First-principles data

Within DFT (LDA), HgZnO2 in No. 166 is found to have a volume of 12.7 Å³ per atom.